At the r²SCAN+D3(BJ) level, XeBr4 (I4/m, #87) (at p = 4 GPa) shows a calculated density of 4.957 g/cm3, a mean nearest-neighbour distance of 2.547 angstrom and an average distance from the Br site to the atoms in its nearest-neighbour shell of 2.336 angstrom.